Calculated properties

Crystal	Symmetry	System	Method	Remark	Result
Ta2RhCo	No. 123	-	HSE06	-	volume 15 Å³ per atom
Tl2H2I3Br	Fmm2	+0.5% biaxial strain in the (001) plane	HSE06	-	calculated smallest direct gap 2.955 eV
BeCdSe2	No. 8	at 1 gigapascals	PBEsol	-	volume 21 Å³ per atom
Li2TaNbO6	R3	-	LDA	-	energy of mixing from LiNbO3 and LiTaO3 in the R3c structure 2.292 meV/atom
GeSi5	No. 119	at 2 gigapascals	r2SCAN	-	lattice constant a 3.847 Å; lattice constant c 16.28 Å; density 2.936 g/cm³; mean distance to the nearest neighbour 2.348 Å; shortest distance from Si to its first shell of neighbours 2.342 Å; longest distance from Si to its first shell of neighbours 2.374 Å
InGaS3	No. 36	(010) in-plane biaxial strain of -1.5%	rVV10	without LO-TO splitting	highest zone-center phonon frequency 371 cm⁻¹
Y2Sc2CSb2	I4/mmm	-	SCAN	doubtful: it includes the strain energy of another functional's geometry	formation energy -1.1 eV per atom
BeZnS2	No. 122	-	PBEsol	-	bulk modulus 88 GPa